Calculated properties

We ran PBEsol on bcc potassium metal (under 3 GPa) (remark: doubtful) and found that its electron-phonon resistivity at 300 K is 1.1 uOhm cm. Experimentally, K (Im-3m) at ambient pressure has a resistivity of 7.14 μΩ cm (298 K).
When lanthanum dialuminide (Fd-3m) (using the CaAl2 cell parameters) is calculated with PBEsol, the average distance from each atom to its closest neighbor is 2.972 Å and the average distance from the La site to its 16 nearest neighbors is 3.332 Å.